1. the reaction Ta((CH3)3CN)(N(CH3)2)3(g) + 2 SiH2I2(g) → TaSi2(s) + CH3C(CH2)CH3(g) + 2 CH3NCH2(g) + 2 HCN(g) + 7/2 H2(g) + 4 HI(g): r2SCAN+rVV10//rev-vdW-DF2 (remark: this method missed its lab check, putting depositions too far uphill) electronic energy of reaction 9.98 eV, free energy of reaction, ΔGr, at 200 °C and a partial pressure of 1 bar for each gas 2.48 eV, free energy of reaction, ΔGr, at 300 °C and a partial pressure of 1 bar for each gas 1.18 eV, free energy of reaction, ΔGr, at 400 °C and a partial pressure of 1 bar for each gas -0.13 eV